Simulation summary

compound & theory & remark & energy of reaction with all species adsorbed separately [eV] \\
\hline
elementary step CH2N* + * → HCN* + H* on Ru(10-15) & RPBE//rev-vdW-DF2 & not checked against measurements & -0.49 \\